{"compound": "copper germanide", "space_group": "Fm-3m", "method": "r2SCAN", "density [g/cm³]": 8.78, "cohesive energy [eV/atom]": 3.82, "states at Fermi level [per eV per atom]": 0.22}
{"compound": "K2NaGaF6", "space_group": "Fm-3m", "method": "PBE", "density [g/cm³]": 3.18, "energy above competing phases [meV/atom]": -30, "cohesive energy [eV/atom]": 4.06}